| crystal | symmetry | functional | result |
|---|---|---|---|
| La2YIr4Ge3 | P-4m2, no. 115 | r2SCAN | number of electrons in occupied 5d states per La atom 2.0; centroid of the occupied La 5d PDOS (E_F = 0) -2.77 eV; number of electrons in occupied 4f states per La atom 0.2; centroid of the occupied La 4f PDOS (E_F = 0) -2.05 eV; number of electrons in occupied 4d states per Y atom 2.2; centroid of the occupied Y 4d PDOS (E_F = 0) -2.80 eV |
| HgRu2O6 | P-31m | r2SCAN | effective mass of electrons in the (001) plane 2.5 m_0; electron effective mass along the c axis 9.7 m_0 |
| Rb3NaTh2Te6 | C2/m | r²SCAN+rVV10 | number of electrons in occupied 4p states per Rb atom 6.0; mean energy of the filled rubidium 4p states measured from the valence band edge -10.98 eV; number of electrons in occupied 6d states per Th atom 2.4; number of electrons in occupied 5f states per Th atom 0.6; mean energy of the filled thorium 5f states measured from the valence band edge -0.98 eV; number of electrons in occupied 5s states per Te atom 1.7 |
| CsCuSe4 | P212121 | r²SCAN+rVV10 | average volume per atom 28.6 Å³/atom |